Simulation summary

According to PET-OMat-S (machine-learned potential), MoNiCu2 (No. 99) has a bulk modulus B_0 of 177 GPa.

According to HSE, MgZrPd2 (110) (No. 123) (6.8 Å thick) has a density of states within about 0.2 eV of the Fermi energy of 0.394 states/eV per atom.

At the PET-OMat-S (machine-learned potential) level, W7Ni6 (No. 166) shows a bulk modulus B_0 of 256 GPa.

At the r2SCAN+SOC level, TiTaMo2Co12 (P-6m2) shows a density of states within about 0.4 eV of the Fermi energy of 0.865 states/eV per atom.

According to HSE, a neutral missing Zn atom (v_Zn) (next to 12 Ni and 4 Zn) in ZrNi8Zn3 (No. 156) (36-atom supercell, referenced to the pure elements) (remark: doubtful: it includes the strain energy of another functional's geometry) has a formation energy E_f of 2.06 eV.

According to HSE, CdCo2F6 (10-10) (No. 162) (9.0 Å thick) has a surface energy per unit area of 0.70 J/m2.

At the HSE level, Fe6GaGe (P-6m2) shows a density of states within about 0.4 eV of the Fermi energy of 0.410 states/eV per atom, a spin polarisation near the Fermi level of -38.20 % and a largest local magnetic moment (spin contribution) of 2.931 μB.

According to r²SCAN, a neutral Ga vacancy (site 2 of 3) in InGa3Al2As6 (Pm) (48-atom cell) has a calculated maximum gap around the Fermi energy of 1.062 eV and a calculated energy separation between the highest filled and lowest empty states of 0.000 eV.

At the HSE level, a Nb-on-Ta substitution (Nb_Ta) in Sr2ScTaO6 (No. 12) (on 1 of 4 sublattice sites) shows an a-axis length of 9.838 angstrom, a lattice parameter b of 5.694 angstrom, a c-axis lattice parameter of 5.717 angstrom, an average distance from the dopant site to its 6 nearest neighbors of 1.980 angstrom and a relative change in volume per atom of -0.081 %.

At the GGA-PBEsol level, ordered Si0.5Ge0.5 (No. 1) shows a calculated maximum gap around the Fermi energy of 0.387 eV and a calculated energy separation between the highest filled and lowest empty states of 0.387 eV. As measured, Si0.5Ge0.5 (alloy, amorphous) has an optical gap of 1.43 eV (film, hydrogenated a-Si,Ge:H, about 50 at.% Ge, magnetron sputtered, Tauc plot).

At the MACE-MPA-0 (machine-learned potential) level, the (010) surface of HfPtSi2 (Pmn21) (5.7 Å film) shows a surface energy per unit area of 1.49 J/m2.

At the PBEsol+DMFT level, WV2O6 (No. 136) shows a largest long-lived d-shell local moment in the paramagnetic state of 1.908 μB and a largest equal-time local magnetic moment of any d shell of 2.152 μB.